Computed values

When vacancy-assisted hafnium migration in VN (space group P-6m2) (occupying the V lattice site, associated with a missing V atom) is calculated with DFT (r2SCAN) (remark: not checked against measurements; a structure wasn't relaxed in its final electronic state), the binding energy of the solute–vacancy pair (positive values mean binding) is 0.88 eV.
We ran RPBE on rescaled r2SCAN geometries on interstitial P in Ni2Al3 (space group P-3m1) (most stable site, P taken from PH3 with release of H2) (remark: not checked against measurements) and found that its solution energy E_sol excluding zero-point energy is 1.09 eV and its solution energy with zero-point vibrational energy (ZPVE) evaluated at the r2SCAN level is 0.91 eV.
We ran rev-vdW-DF2 on an ordered monolayer of the aminosilane C10H12F5NSi (O-H* + R-SiMe2(NMe2) → O-SiMe2R* + HNMe2, R = pentafluorophenyl) on hydroxylated (0001) surface of α-quartz SiO2 (geminal silanols, 9.7 OH/nm²) (2-molecule cell, 1.95 molecules/nm²) (remark: this kind of calculation missed its lab check) and found that its z_max(molecules) − z_max(uncoated surface), excluding H atoms is 6.3 angstrom.
We ran r2SCAN+rVV10 on initially bare ZrN(100), after adsorbing 2.4 Cl per nm² (0.84 nm² cell) and found that its mean net atomic charge (Bader) before modification, surface Zr that gains 1 added Cl neighbours is 1.99 e, its post-modification mean Bader charge of surface Zr bound to 1 added Cl is 2.20 e, its mean Zr–N back-bond length before modification, for back bonds that stay intact, surface Zr bonded to 1 of the added Cl is 2.268 angstrom and its post-modification average Zr–N back-bond distance (unbroken bonds) at surface Zr sites with 1 added Cl is 2.314 angstrom.
We ran ωB97X-D3(BJ) on gaseous AsMe2(NEtMe)⁺ (doublet, cation of: (ethylmethylamino)dimethylarsine) and found that its ZPVE is 5.074 eV.
We ran r2SCAN+rVV10 on r2SCAN geometries on an extra W atom in porous organosilicate glass (SiCOH) with two methyl groups to three Si (charge +1, Fermi level at mid-gap, mean over cells' lowest sites) (remark: not checked against measurements; the glass is a bond-switching model) and found that its solution energy with bulk tungsten as the reference state is 5.77 eV and its incorporation energy relative to an isolated W atom is -2.59 eV.
When chlorine substituting for oxygen (Cl_{O}) in baddeleyite (ZrO2) (on O bonded to 3 Zr at 2.09 Å on average, magnetization 1 μB per cell at charge +2 and 0 μB per cell at charge +1) is calculated with DD-r2SCAN (remark: one charge is never the lowest (negative U); such values missed their lab check), the vertical transition energy for radiative electron capture, initial charge state +2 is 3.78 eV.
When AbC/CbA-stacked PtSSe over PtSe2 (S, Pt and Se planes from the bottom up) (site order bottom to top, uppercase = anion, coherently strained layers) is calculated with optB86b-vdW (remark: not checked against measurements), the electrostatic potential step Δφ across the slab (vacuum above minus below) is 584.4 mV.
When interstitial H in θ-Al2O3 (space group C2/m) (net spin 0 μB at charge +1 and 1 μB at charge 0) is calculated with DFT (r2SCAN) (remark: one charge is never the lowest (negative U); such energies were too low in their lab check), the vertical photoionization energy for electron emission from charge state 0 is 5.14 eV and the photon energy of vertical emission on hole capture at charge 0, if radiative is 0.43 eV.
We ran rev-vdW-DF2 on Ti(N(CH3)2)3Cp adsorbed on Si-terminated C54-TiSi2(111) precovered with 13.2 H per nm² (slab area 1.82 × 10⁻¹⁴ cm² per cell) (remark: the search may have missed a lower arrangement of the layer; may include a further rebuilding of the surface) and found that its length of the longest Ti-N bond within the adsorbed species is 1.94 angstrom, its length of the longest C-N bond within the adsorbed species is 1.46 angstrom, its length of the longest Ti-C bond within the adsorbed species is 2.46 angstrom and its r(C–C) within the adsorbate is 1.42 angstrom.
We ran one-shot HSE06 on r2SCAN+rVV10 orbitals and geometries on a free-standing (111) slab of polar orthorhombic (Pca21) HfO2 with 6 cation layers (polar axis c, with 1 × (OH⁻ added on the positive face and H⁺ added on the negative face), doped with 2 N for O and 1 O vacancy per 45 Å² cell, dopants in the middle layers) (remark: not checked against measurements; the doped film is only metastable; sensitive to the arrangement of H; the k-mesh can miss a band edge) and found that its IP of the P+ surface is 7.28 eV, its IP (P⁻ surface) is 6.62 eV, its electron affinity (positive polarization face) is 1.90 eV, its electron affinity of the negative polar surface is 1.24 eV and its calculated energy gap (counting any surface states) is 5.38 eV.
We ran rev-vdW-DF2 on dissociation of adsorbed O2 into 2 adsorbed O on Ru(10-15) precovered with 1.2 2,4-dimethylpentadienyl per nm² (1.69 nm² cell, dmpd: 2,4-dimethylpentadienyl) (remark: not checked against measurements; an adsorbed state may be short-lived; it may split as it lands) and found that its energy of reaction with all species adsorbed separately is -3.53 eV.
When the reaction Ta-N + H2 → Ta-H + H-N of one molecule with one Ta-N bond in amorphous-phase Ta3N5 (one scissile bond of 2.2 Å chosen for a low-energy transition state and product, 6 N around the attacked Ta, 3 Ta around the leaving N at 94° and 172° to the scissile bond) is calculated with PBE0-D3(BJ) on r2SCAN+rVV10 geometries (remark: a learned potential made the glass), the calculated supercell bandgap at the Γ point prior to insertion of the molecule is 2.97 eV and the calculated supercell band gap at Γ with the unreacted molecule nearby is 2.99 eV.
When the reaction HBr + AlCl2(NH2)(H2O) → NH3 + AlBrCl2(H2O) in aqueous solution (in pure water, 1 M undissociated molecules, continuum solvation only) is calculated with ωB97M-V/SMD//B3LYP-D4 (remark: checked against only a few measurements), the ΔG_rxn at 25 °C is 7.8 kJ mol⁻¹ and the ΔrE (electronic) is 6.2 kJ mol⁻¹.
When the vacancy-sulfur pair (v_{O}–S_{O}) in zincite (ZnO) (charge +1, spin 1/2, about Cs symmetry, nucleus: Zn with 3 O at 1.93 to 1.94 Å, 3.07 Å from the atom with the most spin, mean of 2 alike) is calculated with hybrid DFT (HSE06) (remark: this charge is never the stable one; the isotropic part lacks core polarization), the principal component of A(⁶⁷Zn) with the smallest absolute value is 72.0 MHz, the intermediate-magnitude principal value of the ⁶⁷Zn hyperfine tensor is 72.5 MHz and the principal component of A(⁶⁷Zn) with the largest absolute value is 91.7 MHz.
When carbon substituting for zinc (C_{Zn}) in Zn4SeS3 (space group P-43m) (alloy with an ordered atomic arrangement) is calculated with DFT (r2SCAN), the Bader charge of the C atom in charge state +2 is -0.20 e, the Bader charge of the C atom in charge state +1 is -0.36 e, the Bader charge of the C atom in charge state 0 is -1.19 e, the Bader charge of the C atom in charge state -1 is -1.09 e and the Bader charge of the C atom in charge state -2 is -0.90 e.